* Cu2Ni3Pd2 (Cm, No. 8): MACE-MPA-0 (machine-learned potential) shear sound speed (polycrystalline) 2.536 km s⁻¹, elastic-constant Debye temperature TD 363.6 K
* NiC4N2H8O4 (C2/m, No. 12): rVV10 net magnetization 0.11 μB/atom